First-principles data

When AgSbSe$_{2}$ (silver antimony selenide) (space group R$\bar{3}$m, No. 166) is calculated with GGA-PBEsol, the average volume per atom is 23 A^3/atom.